Calculated properties

At the optPBE-vdW level, the (11-20) surface of trigonal GaPbIO6 (space group #149) (10.3 Å thick film) shows a CBM depth below vacuum of 5.18 eV.
According to HSE, hexagonal V4AuAlC2 (space group #187) has a mean density of states in a window of roughly ±0.2 eV centred on E_F of 0.369 states/eV per atom.
According to GGA-PBEsol, a neutral missing Fe atom (site 2 of 3) in orthorhombic Mn2Fe3Ga3 (space group #47) (calculated in a cell of 32 atoms) has a mean density of states in a window of roughly ±0.4 eV centred on E_F of 0.734 states/eV per atom, a spin polarization P close to the Fermi level of -30.44 % and a maximum local spin moment of 2.542 μ_B.
According to r2SCAN+SOC, Hf substituting for Ca in Ba2CaMg3 (space group P4/mmm) (1 in 4) has a mean density of states in a window of roughly ±0.4 eV centred on E_F of 0.912 states/eV per atom.